DFT results

crystal & space group & case & functional & remark & result \\
\hline
CuCr$_2$SnO$_6$ & R3 & - & DFT-HSE06 & - & theoretical energy gap 0.0 eV \\
SrGa$_2$As$_2$ & P6$_3$/mmc & - & PET-OMat-S (machine-learned potential) & without LO-TO splitting & highest phonon wavenumber at q = 0 (without LO–TO splitting) 259 cm^-1 \\
InNbPt2 & P4/mmm & - & DFT-HSE06 & doubtful: it includes the strain energy of another functional's geometry & E$_f$ -0.6 eV per atom \\
Rb2CaSe2O8 & R-3m & -0.75% biaxial strain in the (0001) plane & GLLB-SC & - & theoretical minimum direct energy gap 7.292 eV \\
trirutile Ta$_2$VO$_6$ & - & -1% equibiaxial strain in (100) & DFT-HSE06 & not the ground state & theoretical energy gap 1.4 eV \\
PbZnSe$_2$ & I$\bar{4}$2d & - & PBEsol0 & - & theoretical minimum direct energy gap 2.472 eV \\
Sc$_2$PSe & Pmmn & +0.75% equibiaxial strain in (001) & PET-OMat-S (machine-learned potential) & - & E$_{strain}$ 1.187 meV per atom; mean in-plane stress σ$_∥$ (positive = tensile) 1.270 GPa \\
Ti$_4$GaC$_3$ MAX phase & - & - & DFT-r2SCAN & - & E$_f$ -1.0 eV per atom \\
MgPb$_3$Sn$_2$S$_6$ & P3m1 & -1% equibiaxial strain in (0001) & DFT-r2SCAN & - & E$_{strain}$ 1.480 meV per atom; mean in-plane stress σ$_∥$ (positive = tensile) -0.935 GPa \\
Pb5S2SeTe2 & I4mm & - & LAK & doubtful & strong optical absorption onset E$_{onset}$ at 10 μm⁻¹ 1.612 eV \\
Ag2InAsS4 & Aem2 & - & DFT-r2SCAN & - & volume 24 Å^3/atom \\
ZrPtGe & Pnma & -1% equibiaxial strain in (001) & LAK & - & DOS near E$_F$ (about ±0.4 eV) 0.224 states/eV per atom \\